crystal; system; theory; calculated gap of the thin slab with its surface states (before the step) [eV]; highest occupied level of the slab (before the step, relative to vacuum) [eV]; lowest unoccupied level of the slab (before the step, relative to vacuum) [eV]; calculated gap of the thin slab with its surface states (after the step, with any gaseous product gone) [eV]; highest occupied level of the slab (after the step, with any gaseous product gone, relative to vacuum) [eV]; lowest unoccupied level of the slab (after the step, with any gaseous product gone, relative to vacuum) [eV]
α-cristobalite SiO2(101) with 4.9 single silanols per nm²; etch step (*O)3Si(SH) + HCl(g) → (*O)3SiCl + H2S(g) (HCl replacing SH), 1.63 nm² cell; HSE06-D3(BJ)//r²SCAN+rVV10; 6.45; -7.90; -1.45; 7.66; -9.05; -1.38